Formula  Theory  Result
Pnma Ni2Si(001) on I-42d SiO2(100), fit 2  r²SCAN+rVV10  shortest film–substrate distance 1.68 angstrom
cubic ZnS (110)/hexagonal AlN (11-20) heterostructure  r²SCAN+rVV10 with HSE06 band edges  VBM of the film relative to the substrate 0.690 eV; CBM of the film relative to the substrate -1.55 eV
hexagonal HfB2 (0001)/TiAl3-type NbGa3 (001) interface, lattice match 2  r²SCAN+rVV10  work per unit area to separate the interface into two free surfaces 4.48 J m-2; shortest film–substrate distance 2.75 angstrom; ΔΦ (film relative to the substrate) 0.166 eV
fcc Cu (110)/orthorhombic ZnAs (100) interface  r²SCAN+rVV10  shortest film–substrate distance 2.41 angstrom; interface dipole -0.660 eV
orthorhombic Cu2ZnSiS4 (010)/tetragonal Cu2CdSiTe4 (103) interface  r²SCAN+rVV10  work per unit area to separate the interface into two free surfaces 0.292 J m-2; shortest film–substrate distance 2.29 angstrom; interface dipole -0.143 eV
Ta(110) on Ti2N(111) (anti-rutile structure)  r²SCAN+rVV10  reversible work per unit area to separate the interface into two free surfaces 4.06 J m-2; interfacial work of adhesion (bounded above by 2γ of the metal) 4.06 J m-2; contact angle 65.1 degrees; film–substrate separation 1.16 angstrom
Pm-3m ScPd3(110) on P63/mcm Hf5Ge3(10-10)  r²SCAN+rVV10  work per unit area to separate the interface into two free surfaces 4.29 J m-2; shortest film–substrate distance 2.43 angstrom; ΔΦ (film relative to the substrate) 0.760 eV
rhombohedral Ni3S2 (10-11)/tetragonal Ti2N (210) interface  r²SCAN+rVV10  work per unit area to separate the interface into two free surfaces 3.41 J m-2; shortest film–substrate distance 1.92 angstrom; ΔΦ (film relative to the substrate) 0.592 eV